Simulation summary

When a free-standing (011) film of 8 cation layers cut from polar orthorhombic (Pca21) HfO2 (polar axis c, at -3% biaxial strain, with 1 × (OH⁻ added on the positive face and H⁺ added on the negative face) per 35 Å² cell) is calculated with one-shot HSE06 on r²SCAN+rVV10 orbitals and geometries (remark: not checked against measurements; the bare film is only metastable; it may have no barrier to the lower form; only metastable), the energy change from the bare film (per pair of charges put on the faces, taking up H2O, negative if favorable) is -4.231 eV.